When Ta₃AlB₈ in P6/mmm, hexagonal is calculated with r²SCAN, the cell parameter a is 3.048 Å and the unit cell dimension c is 13.43 Å.
We ran r²SCAN on BaPd₄SnP₂ in P4/mmm, tetragonal and found that its cell parameter a is 4.080 Å and its unit cell dimension c is 9.841 Å.
When Sr₄ZnIn in P4/mmm, tetragonal is calculated with r²SCAN, the cell parameter a is 4.011 Å, the unit cell dimension c is 14.57 Å, the D_calc is 3.761 g/cm3, the mean NN distance is 3.433 Å and the shortest nearest-neighbor distance is 3.382 Å.
When a vanadium-for-Mo substitution in Ta₄Mo₂RuCo in R3̄m, rhombohedral (substitution level 1/8) is calculated with r²SCAN (remark: doubtful), the cell parameter a is 4.469 Å, the unit cell dimension c is 21.91 Å, the doped-site bond distance d_avg, averaged over the 8 nearest neighbours is 2.722 Å and the change in cell volume per atom is -0.538 %.
We ran r²SCAN on a 2D form of BSe (boron monoselenide) and found that its cell parameter a is 3.262 Å and its thickness d from the bottommost to the topmost atom is 3.521 Å.
When Pd substituting for Ir in MgIrCuAl in F-43m (1 in 8) is calculated with r²SCAN, the cell parameter a is 6.066 Å, the doped-site bond distance d_avg, averaged over the 8 nearest neighbours is 2.647 Å and the change in cell volume per atom is 0.448 %.
When Ti3FeAl3Si2 in P31m is calculated with r²SCAN, the cell parameter a is 6.391 Å and the unit cell dimension c is 3.725 Å.
We ran PBEsol on Co₂Ni₃Al₂ in C2/m, monoclinic and found that its cell parameter a is 7.619 Å, its lattice parameter b is 3.632 Å and its unit cell dimension c is 5.742 Å.